{"formula": "MgO", "sg": "Fm-3m", "case": "Mn on Mg's site, charge +2, 3 unpaired electrons", "xc": "HSE06", "onsite force constant Φ_ii of the manganese atom along any direction [eV/Å²]": 28.8}